Calculated properties

Sr-Pd-Ag compound SrPdAg$_3$ in P2$_1$/m by r²SCAN -> reflectance (450 nm) 48 %, reflectance (550 nm) 56 %, reflectance (633 nm) 67 %, reflectance (650 nm) 69 %
Sc$_5$Sn$_3$Se (scandium tin selenide) in P6$_3$/mcm by r²SCAN -> reflectance (450 nm) 45 %, reflectance (550 nm) 49 %, reflectance (633 nm) 50 %, reflectance (650 nm) 50 %
Sc-Pd-Cu compound Sc$_2$PdCu$_2$ in P4/mbm by r²SCAN -> reflectance (450 nm) 43 %, reflectance (550 nm) 42 %, reflectance (633 nm) 61 %, reflectance (650 nm) 63 %
Cu$_3$SnS$_4$ (copper tin sulfide) in P$\bar{4}$3m by r²SCAN -> reflectance (450 nm) 21 %, reflectance (550 nm) 20 %, reflectance (633 nm) 18 %, reflectance (650 nm) 18 %
titanium diarsenide (TiAs$_2$) in C2/m by r²SCAN -> reflectance (450 nm) 52 %, reflectance (550 nm) 50 %, reflectance (633 nm) 51 %, reflectance (650 nm) 52 %
Ni$_8$N (nickel nitride) in Fm$\bar{3}$m by r²SCAN -> reflectance (450 nm) 57 %, reflectance (550 nm) 59 %, reflectance (633 nm) 62 %, reflectance (650 nm) 62 %
W-Pt-Cu compound WPt$_9$Cu$_2$ in P4/mmm by r²SCAN -> reflectance (450 nm) 64 %, reflectance (550 nm) 69 %, reflectance (633 nm) 72 %, reflectance (650 nm) 72 %
Sc-Pt-Au compound ScPt$_2$Au in I4/mmm by r²SCAN -> reflectance (450 nm) 48 %, reflectance (550 nm) 54 %, reflectance (633 nm) 60 %, reflectance (650 nm) 59 %
ZrTi2B6 in P6/mmm by r²SCAN -> reflectance (450 nm) 49 %, reflectance (550 nm) 55 %, reflectance (633 nm) 56 %, reflectance (650 nm) 56 %
Ba-Mg-Ga-Al compound BaMgGaAl$_2$ in Imm2 by r²SCAN -> reflectance (450 nm) 58 %, reflectance (550 nm) 54 %, reflectance (633 nm) 55 %, reflectance (650 nm) 55 %
Sc$_{10}$Si$_3$Sb$_3$ in P$\bar{6}$2m by r²SCAN -> reflectance (450 nm) 41 %, reflectance (550 nm) 45 %, reflectance (633 nm) 48 %, reflectance (650 nm) 48 %
Zr-Au-Ga compound ZrAuGa in P$\bar{6}$m2 by r²SCAN -> reflectance (450 nm) 52 %, reflectance (550 nm) 57 %, reflectance (633 nm) 54 %, reflectance (650 nm) 54 %
Sc$_3$RuPt$_2$Ge$_3$ (scandium ruthenium platinum germanide) in Amm2 by r²SCAN -> reflectance (450 nm) 46 %, reflectance (550 nm) 44 %, reflectance (633 nm) 46 %, reflectance (650 nm) 47 %
BaCu$_5$AgP$_2$ (barium copper silver phosphide) in P4/mmm by r²SCAN -> reflectance (450 nm) 36 %, reflectance (550 nm) 46 %, reflectance (633 nm) 45 %, reflectance (650 nm) 43 %
La$_8$Bi$_4$SbTe$_3$ in R$\bar{3}$m by r2SCAN+rVV10 -> reflectance (450 nm) 36 %, reflectance (550 nm) 35 %, reflectance (633 nm) 34 %, reflectance (650 nm) 33 %
HgIn in R-3m by r²SCAN -> reflectance (450 nm) 79 %, reflectance (550 nm) 70 %, reflectance (633 nm) 75 %, reflectance (650 nm) 77 %
YMnGe (yttrium manganese germanide) in P4/nmm by r²SCAN -> reflectance (450 nm) 45 %, reflectance (550 nm) 47 %, reflectance (633 nm) 53 %, reflectance (650 nm) 52 %
ZrWFe4 in F-43m by r²SCAN -> reflectance (450 nm) 59 %, reflectance (550 nm) 60 %, reflectance (633 nm) 60 %, reflectance (650 nm) 61 %
Sc-Ru-Rh-Ga compound Sc$_3$RuRh$_2$Ga$_3$ in P$\bar{6}$2m by r²SCAN -> reflectance (450 nm) 48 %, reflectance (550 nm) 45 %, reflectance (633 nm) 44 %, reflectance (650 nm) 44 %
Ti-W-Sn compound Ti$_5$WSn$_2$ in I4/mmm by r²SCAN -> reflectance (450 nm) 51 %, reflectance (550 nm) 51 %, reflectance (633 nm) 50 %, reflectance (650 nm) 50 %
Au$_2$InGaTe$_4$ (gold indium gallium telluride) in I$\bar{4}$ by r2SCAN+rVV10 -> reflectance (450 nm) 33 %, reflectance (550 nm) 32 %, reflectance (633 nm) 36 %, reflectance (650 nm) 38 %
Ti-V-Rh compound TiV$_2$Rh in F$\bar{4}$3m by r²SCAN -> reflectance (450 nm) 59 %, reflectance (550 nm) 65 %, reflectance (633 nm) 57 %, reflectance (650 nm) 56 %
Y-Ga-Al compound Y$_3$Ga$_4$Al$_4$ in Immm by r²SCAN -> reflectance (450 nm) 61 %, reflectance (550 nm) 58 %, reflectance (633 nm) 57 %, reflectance (650 nm) 56 %
Zr-Nb-Mn compound ZrNb$_2$Mn$_3$ in P4/mmm by r²SCAN -> reflectance (450 nm) 46 %, reflectance (550 nm) 49 %, reflectance (633 nm) 52 %, reflectance (650 nm) 53 %
Mg-Ga compound Mg$_7$Ga$_5$ in C2/m by r²SCAN -> reflectance (450 nm) 86 %, reflectance (550 nm) 86 %, reflectance (633 nm) 86 %, reflectance (650 nm) 86 %
Ru-Rh-Ga compound Ru$_2$RhGa$_3$ in Cmmm by r²SCAN -> reflectance (450 nm) 43 %, reflectance (550 nm) 41 %, reflectance (633 nm) 35 %, reflectance (650 nm) 35 %
Zr-Ta-Pd compound ZrTaPd$_4$ in Cmmm by r²SCAN -> reflectance (450 nm) 47 %, reflectance (550 nm) 44 %, reflectance (633 nm) 41 %, reflectance (650 nm) 40 %
Y-Mg-Zn compound YMgZn$_4$ in P6/mmm by r²SCAN -> reflectance (450 nm) 56 %, reflectance (550 nm) 48 %, reflectance (633 nm) 51 %, reflectance (650 nm) 55 %
YMgCu$_2$Ge$_2$ (yttrium magnesium copper germanide) in P$\bar{3}$m1 by r²SCAN -> reflectance (450 nm) 44 %, reflectance (550 nm) 43 %, reflectance (633 nm) 46 %, reflectance (650 nm) 45 %
PdPtZnIn in F-43m by r²SCAN -> reflectance (450 nm) 35 %, reflectance (550 nm) 53 %, reflectance (633 nm) 72 %, reflectance (650 nm) 75 %
Y3Si2 in Immm by r²SCAN -> reflectance (450 nm) 45 %, reflectance (550 nm) 46 %, reflectance (633 nm) 47 %, reflectance (650 nm) 47 %
Y-Ir-Zn compound YIrZn in Pnma by r²SCAN -> reflectance (450 nm) 56 %, reflectance (550 nm) 57 %, reflectance (633 nm) 57 %, reflectance (650 nm) 56 %